Within PET-OMat-S (machine-learned potential), BePb2Sn3Te6 (C2/m) is found to have a wavenumber of the lowest-lying optical phonon at the Brillouin zone centre (negative if imaginary) of -242.0 cm-1.
Within r²SCAN, CrAl5 (P6_322) is found to have a theoretical E_gap of 0.00 eV.
Pt3Ag (P-6m2) was studied in GGA-PBEsol, where its formation energy equals 0.02 eV per atom.
W4NbC5 (Amm2) was studied in GGA-PBEsol, where its electronic density of states near the Fermi level (within about 0.2 eV) equals 0.335 states/eV per atom, its Hill-averaged shear modulus G_H equals 248.2 GPa, its polycrystalline Young's modulus (Hill) equals 611.9 GPa, its Voigt-Reuss-Hill Poisson ratio ν_VRH equals 0.233, its speed of sound (longitudinal, polycrystalline) equals 7.112 km s⁻¹ and its polycrystalline transverse sound velocity equals 4.198 km s⁻¹.